Calculated properties

The (11-20) surface of α-Mg3Bi2 (P-3m1) (4.7 Å film) was studied in HSE03, where its E_vac − E_VBM equals 4.70 eV.
Within r2SCAN, InGa2AlSbAs3 (Cm) is found to have a hole effective mass m_h* harmonically averaged over directions of 0.109 m₀ and an excess enthalpy over a mechanical mixture of Cm InGa2AlSb4 and Cm InGa2AlAs4 of 19.59 meV per atom.
The (111) face of LaIn3 (Pm-3m) (thickness t = 13.9 Å) was studied in LDA, where its density of electronic states g(E) within roughly 0.2 eV on either side of the Fermi level equals 0.596 states/eV per atom.
InAlO3 (R3c) was studied in PBEsol, where its calculated maximum gap around the Fermi energy equals 2.395 eV and its calculated gap between the highest occupied and lowest unoccupied levels equals 2.395 eV.
Experiment gives SrO (Fm-3m) a band gap of 5.8 eV. Within r2SCAN+rVV10, rock-salt SrO (Fm-3m) is found to have a calculated maximum gap around the Fermi energy of 3.696 eV and a calculated gap between the highest occupied and lowest unoccupied levels of 3.696 eV.
Within PBE, Al7P3Sb2As2 (P1) is found to have an average distance d_avg from Sb to the 4 nearest atoms of 2.649 Å.
The (001) surface of InI (Cmcm) (11.7 Å film) was studied in r2SCAN, where its average nearest-neighbor distance ⟨d_NN⟩ equals 3.190 Å, its vertical distance between the film's topmost and bottommost nuclei equals 9.550 Å and its shortest interatomic contact equals 3.124 Å.
Within HSEsol, a Pb atom occupying an Al lattice site (Pb(Al)) (next to 1 As and 3 P) in Al2PAs (R3m) (-1.2% (0001) biaxial strain ({111} of the parent cubic lattice), 1 out of 14 replaced) is found to have a calculated maximum gap around the Fermi energy of 1.337 eV and a calculated gap between the highest occupied and lowest unoccupied levels of 0.000 eV.
Within MACE-MPA-0 (machine-learned potential), N substituting for C (site 6 of 6) in TiSiC2 (P3m1) (1 in 24) is found to have a substitution energy E_sub of -2.84 eV.
Within PBEsol, a Pb atom occupying a Na lattice site (Pb(Na)) in KNa2BN2 (I4/mmm) (substitution level 1/10) is found to have a substitution energy E_sub of 2.78 eV.
Within LAK, Cu3Cd3P4 (P-43m) is found to have a density of electronic states g(E) within roughly 0.4 eV on either side of the Fermi level of 0.472 states/eV per atom.
MgZnO2 (P4/mmm) was studied in revPBE, where its average volume per atom equals 10.2 Å3/atom.
Within PBE, HfSiGeN4 (Cm) (remark: doubtful: it includes the strain energy of another functional's geometry) is found to have an E_f of -0.74 eV/atom.
Within r2SCAN, a Ge atom occupying an Al lattice site (Ge(Al)) (site 1 of 2) in ScInAl2S6 (R3) (substitution level 1/8) is found to have a substitution energy E_sub of 2.96 eV.
The (010) face of M'-yttrium tantalate (P2/c) (thickness t = 11.1 Å) was studied in PBE0@PBE, where its electron affinity (EA) equals 2.40 eV.
The (110) face of RhCuAl2 (P4/mmm) (thickness t = 6.3 Å) was studied in PBEsol, where its surface energy equals 1.58 J/m².
Within PBEsol, a neutral missing Te atom (v(Te)) in Be4TeO7 (F-43m) (48-site supercell) is found to have a maximum atom-resolved spin moment of 0.693 Bohr magnetons.
Within PBE, the (11-20) face of ZrNbC2 (R-3m) (thickness t = 6.5 Å) is found to have a density of electronic states g(E) within roughly 0.2 eV on either side of the Fermi level of 0.447 states/eV per atom.
Na2HgO2 (I4/mmm) was studied in HSE06@PBE, where its calculated bandgap equals 3.19 eV.
The (11-20) face of GaAl3O6 (R-3) (thickness t = 9.7 Å) was studied in PBE (remark: doubtful: it includes the strain energy of another functional's geometry), where its surface energy equals 1.48 J/m².
Within LDA, a Pb atom occupying an In lattice site (Pb(In)) in chalcopyrite silver indium selenide (I-42d) (substitution level 1/8) (remark: doubtful: it includes the strain energy of another functional's geometry) is found to have a substitution energy E_sub of 1.10 eV.
Within PW91, the (11-20) face of Zr2NC (R-3m) (thickness t = 8.2 Å) is found to have a density of electronic states g(E) within roughly 0.2 eV on either side of the Fermi level of 0.273 states/eV per atom.
Within r2SCAN+rVV10, the (11-20) surface of InGaAlAs3 (P3m1) (6.2 Å film) is found to have an electron affinity (EA) of 4.79 eV.
Within PBE, the (010) surface of LuRuB4 (Pbam) (17.1 Å film) is found to have a vacuum work function of 4.47 eV.